DFT results

Formula; System; Functional; Remark; -3/-4 CTL referenced to the 4H-SiC VBM [eV]
a Si vacancy near the interface of SiO2 on the polar faces of 4H-SiC; 6.4 Å into the 4H-SiC from interface 2, the C face, (000-1), of 4H-SiC against SiO2, at a site bonded to 4 C; r²SCAN; "one site in one model; one charge is only metastable; the same calculation in HSE06 missed its lab check"; 2.82